Computed values

Q: What does MGGAC give for Hf3Se4Te2 (#12) (biaxially strained by -4.5% in the (100) plane)?
A: The density of states within about 0.2 eV of the Fermi level is 0.102 states/eV per atom.

Q: What does PBEsol+D3(BJ) give for Ba2AuIn3 (#8)?
A: The density of states within about 0.2 eV of the Fermi level is 0.680 states/eV per atom.

Task: estimate the LAK result for AuAlS2 (#140) (at the lattice parameters of InAlS2).
Answer: density of states within about 0.2 eV of the Fermi level 0.136 states/eV per atom

Task: estimate the LDA (VWN) result for Pt2CuZn (#47).
Answer: density of states within about 0.2 eV of the Fermi level 0.361 states/eV per atom and mean Fermi velocity 6.968 10⁵ m/s